Calculated properties

1. interstitial oxygen just below the ruthenium (10-11) surface, the most weakly bound atom of an adsorbed layer of 15.1 O atoms/nm² (10 per cell), with the others left on the surface, most stable site up to 2.15 Å deep: rev-vdW-DF2 vibrational wavenumber of O in the frozen host (lowest of its three modes) 550 cm^-1, vibrational wavenumber of O in the frozen host (intermediate mode of three) 581 cm^-1, frozen-host frequency of the hardest of the three vibrational modes of the oxygen atom 676 cm^-1